the study of adsorption in HSE06+D4 (starting from r²SCAN's structures) predicts that a cadmium orthotellurate(001) slab (space group P2$_1$/c) has an adsorption energy of H by HSE06+D4 of -0.18 eV.